DFT results

Compound & Space group & System & experiment & Method & Remark & Result \\
\hline
HfNbN2 & No. 156 & - & - & DFT-PBEsol & - & a-axis length 3.021 Å; lattice parameter c 5.494 Å \\
Ti2CS(11-20) slab & No. 194 & 6.3 Å thin film & - & DFT-PBEsol & - & surface formation energy 2.5 J/m² \\
wurtzite indium phosphide(10-10) slab & No. 186 & 10.9 Å thin film & InP (F-43m): electron affinity = 4.4 eV (300 K) & DFT-PBE & - & E_vac − E_CBM 4.2 eV \\
hcp Y & P63/mmc & (11-20) surface, 5.4 Å film & - & DFT-r2SCAN & doubtful: it includes the strain energy of another functional's geometry & surface formation energy 1.1 J/m² \\
CaZn2Cu3 & Cmmm & - & - & PET-MAD-S 1.6 (machine-learned potential) & - & cell volume per atom 16 Å3/atom \\
HfZrTi2O8 & No. 3 & - & - & AM05 & - & E_f -3.3 eV/atom \\
MgScB4 & No. 47 & v_B× center (site 2 of 2), 24-atom supercell, elemental reference states & - & DFT-PBEsol & - & defect formation enthalpy ΔHf 2.7 eV \\
alpha-sodium ferrite(11-20) slab & No. 166 & 6.1 Å thin film & - & DFT-PBE & not the ground state & calculated band gap Eg 0.0 eV \\
W2MoTaN4(11-20) slab & No. 156 & 7.2 Å thin film & - & DFT-PBEsol & doubtful: it includes the strain energy of another functional's geometry & surface formation energy 3.0 J/m² \\
WMoSe4 & Pmmn & sheet, 2 layers & - & r2SCAN+rVV10 & - & ionization potential 5.2 eV \\
rock salt tin arsenide & No. 225 & - & - & DFT-PBE & - & DOS near EF (about ±0.4 eV) 0.376 states/eV per atom \\
YGa2AlN4 & No. 10 & - & - & DFT-PBE & - & polycrystalline shear modulus in the Voigt-Reuss-Hill approximation 92.83 GPa; Young's modulus (Voigt–Reuss–Hill average) 234.0 GPa \\